Q: What does PBE+D3(BJ) give for a sheet of As2Se3 (C2/m) (2 layers)?
A: The VBM depth below vacuum is 5.12 eV.